Computed values

Within PBEsol, a Sr atom occupying a W lattice site in wolframite-type magnesium tungsten oxide in P2/c (1 in 8) (remark: doubtful: two programs disagree under PBEsol) is found to have a ΔE$_{sub}$ of 8.96 eV. A Zn atom occupying an As lattice site (9-fold site) in Rh$_{6}$CaAs$_{4}$ in P$\bar{6}$m2 (1 in 12) was studied in MACE-MPA-0 (machine-learned potential), where its ΔE$_{sub}$ equals 0.88 eV. Within HSE06, a Ni atom occupying a Co lattice site in Ga$_{4}$CoCa in P2$_{1}$/m (1 in 4) is found to have a ΔE$_{sub}$ of -1.23 eV. Within r2SCAN+D3(BJ)-ATM, a H-for-O substitution (H_O) (2-fold site) in InSeO3F in P21/m (substituted fraction x = 1/12) is found to have a ΔE$_{sub}$ of 3.79 eV. A vanadium atom occupying a Ru lattice site in CsCl-type ruthenium monosilicide in Pm$\bar{3}$m (1 in 16) was studied in HSE06 (remark: doubtful: it includes the strain energy of another functional's geometry), where its ΔE$_{sub}$ equals 1.69 eV. A W atom occupying a Ga lattice site in zinc-blende gallium(III) phosphide in F$\bar{4}$3m (1 in 16) was studied in PBEsol, where its ΔE$_{sub}$ equals 3.06 eV. Within r2SCAN, In substituting for Zn (next to 1 Se and 3 Te) in HgZn3SeTe3 in Amm2 (1 in 12) is found to have a ΔE$_{sub}$ of 0.94 eV. Within LDA, an As atom occupying a Te lattice site (site 2 of 3) in ZnCd$_{2}$Mg$_{3}$Te$_{6}$ in P$\bar{4}$m2 (1 in 24) (remark: doubtful: it includes the strain energy of another functional's geometry) is found to have a ΔE$_{sub}$ of 1.65 eV. A Pd atom occupying an Ag lattice site in CuAgSr$_{6}$ in P$\bar{3}$1c (1 in 4) was studied in PET-OMAD-S (machine-learned potential), where its ΔE$_{sub}$ equals -0.98 eV. An Au atom occupying a Pd lattice site in PdScY in Pnma (1 in 8) was studied in PBEsol, where its ΔE$_{sub}$ equals -0.12 eV. Within PBEsol, Se substituting for S (site 5 of 8) in CdHg2Zn5S8 in P3m1 (1 in 24) is found to have a ΔE$_{sub}$ of 0.27 eV. Within SOGGA, an In atom occupying a Mn lattice site (6-fold site) in SnHfMn$_{2}$O$_{6}$ in R3 (1 in 8) (remark: doubtful: it includes the strain energy of another functional's geometry) is found to have a ΔE$_{sub}$ of 1.19 eV. Within r2SCAN+D3(BJ), a Ba atom occupying a La lattice site in La$_{2}$RbCsO$_{4}$ in P$\bar{6}$m2 (1 in 8) (remark: doubtful: it includes the strain energy of another functional's geometry) is found to have a ΔE$_{sub}$ of 4.41 eV. A Ru atom occupying a Pb lattice site in rock-salt lead(II) sulfide (1 in 16) was studied in r2SCAN, where its ΔE$_{sub}$ equals 2.87 eV. Within PBEsol, Cl substituting for O in Mg3ZnO4 in P-43m (1 in 16) is found to have a ΔE$_{sub}$ of 3.48 eV. Within PBEsol, a Si atom occupying an As lattice site (site 2 of 3) in In$_{8}$As$_{3}$Sb$_{5}$ in Cm (1 in 9) is found to have a ΔE$_{sub}$ of 1.18 eV.